DFT results

CdGeN2 [R-3m] by HSEsol => calculated band gap 1.7 eV